MgZn3S4 (space group Cm), (010) surface, 5.8 Å film; HSE06; surface energy 0.49 J/m²
Bi3Se3O (space group P63/m), (0001) surface, 6.0 Å film; SevenNet-0 (machine-learned potential); surface energy 0.04 J/m²